When YZr₃N (Pmn2₁) is calculated with r²SCAN, the net magnetization is 0.00 μB per atom.
We ran r²SCAN on Pd at infinite dilution in Co₇Ni₂ (P3̄1m) and found that its dissolution energy of palladium is 0.24 eV, its enthalpy of solution of Pd at saturation is 0.28 eV and its relaxation volume of the Pd solute is 5.2 Å3.